When the gas-phase reaction Al(CH3)3 → Al(CH2)(CH3) + CH4 is calculated with rev-vdW-DF2//PBE0-D3(BJ) (remark: not checked against measurements), the 298 K enthalpy of reaction is 240.1 kJ mol⁻¹.
When Nb2SnC MAX phase in P63/mmc (r2SCAN structure) is calculated with r2SCAN, the average Fermi velocity is 7.16 ×10⁵ m/s.
We ran r2SCAN+rVV10 on a top Y atom (originally bonded to 8 F) carrying 1 hfac (the surface has 1 F fewer) on YF3(010) (1.66 nm² cell) and found that its atomic charge of Y from Bader analysis is 2.42 e, its overall QTAIM (Bader) charge of the ligands is -0.79 e, its outward displacement Δz of the yttrium atom is 0.09 Å, its minimum bond length of the Y atom to the surface is 2.25 Å and its residual coordination number of the Y atom to the surface is 7.
We ran LDA on the polar Pca2₁ phase of ZrO2 with 6.25 cat.% In and compensating vacancies on 1.56% of O sites ((111) thin film under +2% biaxial strain, one quasirandom Zr30In2O63 supercell) (remark: not checked against measurements) and found that its calculated E_gap (counting any defect levels) is 3.45 eV.
When 6L-MoSe2 in the AbA-BcB-AbA-BcB-AbA-BcB configuration (stacking listed bottom to top, anions in uppercase) is calculated with rev-vdW-DF2 (remark: not checked against measurements), the lattice parameter fixed to that of the isolated monolayer is 3.294 Å, the E_b per interface is 22.60 meV/Å², the electrostatic potential step Δφ across the slab (vacuum above minus below) is -55.0 mV and the perpendicular 2D polarization P_⊥ (positive from bottom to top) is -0.487 pC/m.
When an isolated neutral Ga–Hf atom pair (lowest state identified, spin-unrestricted SCF) is calculated with scalar-relativistic ωB97M-V (remark: unlike r2SCAN's), the net number of unpaired electrons at 2.2 Å is 3.
When single Ni atom on freestanding monolayer 1H-MoSe2 with a V_Mo defect is calculated with rev-vdW-DF2 on r2SCAN+rVV10 geometries (remark: not checked against measurements; leaving the opening costs more), the trans-sheet penetration energy barrier measured from the as-landed position is 0.16 eV.
We ran scalar-relativistic CCSD(T) on an isolated neutral Mg–Cl atom pair (lowest-energy electronic solution found, vs. two non-interacting atoms) (remark: not checked against measurements) and found that its V(r = 0.9 Å) is 81.28 eV, its V(r = 1 Å) is 56.56 eV, its V(r = 1.1 Å) is 39.62 eV, its V(r = 1.2 Å) is 26.99 eV, its V(r = 1.3 Å) is 17.40 eV and its V(r = 1.4 Å) is 10.39 eV.
When interstitial B at the (211) twin boundary in θ-CuAl2 (most stable site, one solute atom per 0.74 nm²) is calculated with r2SCAN, the smallest B-Al spacing around the B solute is 2.17 Å, the smallest B-Cu spacing around the B solute is 2.27 Å and the Voronoi volume V_V of solute B is 10.1 Å³.
When gaseous AlCl(OH2) (name: aquachloroaluminium) is calculated with ωB97M-V without VV10//ωB97X-D3(BJ), the net dipole moment is 3.64 D.
When a Zn atom (bonded to 4 O; 2.69 Å from the defect) at interstitial H (charge -1; as a hydroxyl; nearest metals Zn at 2.5 Å, Zn at 2.6 Å, Zn at 2.7 Å, Zn at 3.0 Å and Zn at 3.0 Å) in amorphous GaZnO_x (Ga/Zn = 1/5) is calculated with r2SCAN (remark: such values missed their lab check; a learned potential made the glass; it may ionize in a larger cell; metals trap two of the electrons, and in HSE06 such forms are almost never as stable as charge +1), the ⁶⁷Zn quadrupolar coupling constant C_Q is 13.8 MHz and the electric field gradient asymmetry parameter is 0.51.
When the reaction Ir(acac)(CO)2* + O* → Ir(CO)2* + CH3C(O)2CHC(CH3)O* on Ir(111) (acac: acetylacetonate) is calculated with harmonic transition-state theory on rev-vdW-DF2 (remark: this method missed its lab check on barriers; the path may rise further; only an estimate, as no saddle converged), the lg(k_f/s⁻¹) at 200 °C, site-normalised, unit coverages is -7.5, the lg(k_f/s⁻¹) at 300 °C, site-normalised, unit coverages is -3.9, the lg(k_f/s⁻¹) at 400 °C, site-normalised, unit coverages is -1.3 and the log₁₀(k_−1/s⁻¹), reverse step, per site with θ = 1 for each reacting adsorbate, T = 300 °C is 1.1.
We ran LAK on r2SCAN geometries on an O atom (bonded to 3 In and 1 Ga; 2.65 Å from the defect) at interstitial H (charge +1; as a hydroxyl; nearest metals In at 2.7 Å, Ga at 2.7 Å, In at 2.8 Å, In at 2.8 Å and Ga at 3.2 Å) in amorphous In-Ga-Zn oxide (In:Ga:Zn = 4:2:3) (remark: such values missed their lab check; a learned potential made the glass) and found that its nuclear quadrupole coupling constant C_Q of ¹⁷O is -2.67 MHz.
We ran r2SCAN on the (312) twin boundary in β-Sn (remark: this method missed its lab check; r2SCAN puts another bulk phase lower; may depend on the cell's size; sensitive to the k-points) and found that its γ_GB is 0.160 J m-2 and its grain boundary excess volume per unit area is 0.22 Å.
We ran LDA on polar orthorhombic (Pca21) ZrO2 with Ti on 9.38% of the cation sites (stress-free, one quasi-random Zr29Ti3O64 cell, uniform polarization reversal through the tetragonal structure) (remark: not checked against measurements) and found that its ferroelectric switching energy barrier is 34.4 meV per formula unit, its energy offset of the reversed-polarization state from the starting state, without dopant migration is 2.8 meV per formula unit and its spontaneous polarisation along c, taken as half the switched charge is 56.2 μC/cm2.
When the reaction [C6H15O3Si]* + Ru(tmm)(CO)3 → [C6H15O3Si]Ru(tmm)(CO)2* + CO (Ru(tmm)(CO)3 = tricarbonyl(trimethylenemethane)ruthenium) at a full inhibitor layer of trimethoxy(propyl)silane (bound by Si(nPr)(OMe)3 → SiC6H15O3* + ½ H2; 1.8 per nm²) on bare platinum(111) (in-plane cell area 1.67 nm²) is calculated with optB88-vdW//r2SCAN+rVV10 (remark: not checked against measurements), the reaction energy to the adsorbed products, relative to the separated reactants is 0.66 eV and the net reaction energy with reactants and products at infinite separation is 0.94 eV.
We ran r2SCAN on nitrogen replacing carbon adjacent to a vacant silicon site in 4H-SiC (4H structure, charge state -3, at the silicon site coordinated by 4 C at 1.88 to 1.89 Å and the carbon site coordinated by 4 Si at 1.88 to 1.90 Å) and found that its average partial charge from Bader analysis of 2 silicon atoms 4.0 Å away from the defect center is 2.75 e.
When the band of the antisymmetric Si-N stretch of N bonded to Hf and two Si (3 modes per cell) at the reacting site after the step HfCl4 → HfCl3* + Cl* on pristine β-Si3N4(0001) (1.5 nm² per periodic cell) is calculated with rev-vdW-DF2 (remark: not checked against measurements; the product may have lower forms), the IR intensity per cell with the field normal to the surface is 48 km/mol.
We ran r2SCAN+rVV10 on monoclinic (P21/c) HfO2 with Ce on 6.25% of the cation sites (clamped to the polar phase's (001) plane at 0% biaxial strain, in its own lowest orientation, one quasi-random Hf30Ce2O64 cell) (remark: not checked against measurements) and found that its energy difference from the polar Pca2_1 film, E − E_film(Pca2_1) is -22.3 meV per formula unit.
When bismuth replacing aluminum in AlAs is calculated with HSE06, the Bi–As nearest-neighbour bond length for charge +2 is 2.68 Å, the Bi dopant offset from the lattice site at q = +2 is 0.11 Å, the Bi–As nearest-neighbour bond length for charge +1 is 2.71 Å, the Bi dopant offset from the lattice site at q = +1 is 0.03 Å, the Bi–As nearest-neighbour bond length for charge 0 is 2.73 Å and the Bi dopant offset from the lattice site at q = 0 is 0.18 Å.
When the reaction PH3(g) → PH2* + H* (dissociative adsorption) at two bonded surface atoms (bare Si and bare Si) on otherwise H-covered Si(110) (1.25 nm² cell) is calculated with HSE06-D3(BJ)//r2SCAN+rVV10 with a ωB97M-V cluster correction (remark: r2SCAN+rVV10 missed its lab check on barriers), the E_a (relative to the adsorbed state) is 0.88 eV, the E_TS − E(separated reactants) is -0.21 eV and the activation energy of the reverse reaction is 2.25 eV.
We ran r2SCAN+rVV10//PBE0-D3(BJ) on the gas-phase reaction EtCpH → cyclo[C(CHCH3)CHCHCHCH] + H2 (EtCpH: 1-ethylcyclopentadiene) (remark: not checked against measurements) and found that its 298 K enthalpy of reaction is 101.1 kJ mol⁻¹.
We ran HSE06-D3(BJ)//r2SCAN+rVV10 on the reaction O-H* + MoCl5 → O-MoCl4* + HCl on amorphous SiO2 with 4.1 OH per nm² (1.45 nm² cell) (remark: r2SCAN+rVV10 missed its lab check on barriers; a lower path may exist; one patch of a glass that a learned potential made; the slab has a lower form) and found that its activation energy E_a referenced to the adsorbed state is 0.64 eV and its energy of the transition state with respect to the separated reactants is -0.51 eV.
We ran r2SCAN-D4//ωB97X-D3(BJ) on the gas-phase dissociative electron attachment e⁻ + ReO(NMe2) → Re(NMe2) + O⁻ (remark: not checked against measurements) and found that its thermodynamic threshold (T = 0 K) is 5.92 eV.
We ran rev-vdW-DF2 on MoH(CO)2 on the (110) surface of molybdenum and found that its maximum C-O bond length within the adsorbate is 1.32 Å and its molybdenum–hydrogen bond length in the adsorbate is 1.96 Å.
When the gas-phase reaction CHBr3 → CBr3 + H is calculated with a collision-limit estimate on ωB97M-V//PBE0-D3(BJ) (remark: not checked against measurements), the upper bound on log10(k∞/s⁻¹) at 200 °C is -26.4, the upper bound on log10(k∞/s⁻¹) at 300 °C is -18.8 and the upper bound on log10(k∞/s⁻¹) at 400 °C is -13.5.
When silicon replacing hafnium adjacent to a vacant oxygen site in monoclinic HfO2 in #14 (most stable geometry for each charge state) is calculated with DD-r2SCAN (remark: not checked against measurements), the ε(0/-1) − E_v is 4.95 eV, the pressure derivative of the (0/-1) level position above the valence-band maximum is 13 meV/GPa and the pressure coefficient of E_C − ε(0/-1) is -5 meV/GPa.
When an In atom (bonded to 6 O; 2.90 Å from the defect) at interstitial H (charge -1; as H on metal; nearest metals In at 1.8 Å, In at 2.0 Å, In at 2.9 Å, In at 2.9 Å and In at 3.0 Å) in amorphous InZnO_x (In/Zn = 1/1) is calculated with r2SCAN (remark: such values missed their lab check, which had only other elements; a learned potential made the glass; usually not the lowest form at this charge), the indium-115 quadrupolar coupling C_Q is 116 MHz and the electric field gradient asymmetry parameter is 0.82.
We ran r2SCAN+rVV10 on (Sc, H) co-doped anatase TiO2 (1 Sc_Ti + 1 H_i in 16 f.u.) (lowest-energy configuration found, zero stress, space group Pm, axes of the ideal anatase cell with a ≤ b) (remark: not checked against measurements; includes local shifts around the defects) and found that its average Ti polar off-centering along a is 0.013 Å, its average b-axis polar displacement of titanium atoms is 0.000 Å, its average polar shift of Ti in the c direction is 0.005 Å and its ionic dipole moment per unit volume from formal charges is 1.3 μC/cm2.
We ran ωB97M-V//ωB97X-D3(BJ) on gaseous CrO2(OH)⁺ (cation of: hydroxodioxochromium) and found that its ground-state spin multiplicity (2S + 1) is 1.
We ran r2SCAN+rVV10//rev-vdW-DF2 on scission of RhCl* to Rh* + Cl* on MnP-structured RhSi(011) with Si termination (axes b < a < c) (remark: this method puts whole depositions too far uphill) and found that its reaction energy at infinite separation of the adsorbed species is 0.08 eV.
When an F atom (bonded to C; F-C 1.30 Å) of intact adsorbed hexafluorobutadiene on clean C54 TiSi2(001) surface (adsorbed at a surface density of 0.64 × 10¹⁴ per cm²) is calculated with r2SCAN+rVV10 (remark: the thin slab distorts; the surface is metastable, as it has a lower form; at best metastable, as a reacted form is lower), the perpendicular height above the outermost heavy atom of the adsorbate-free substrate is 4.4 Å.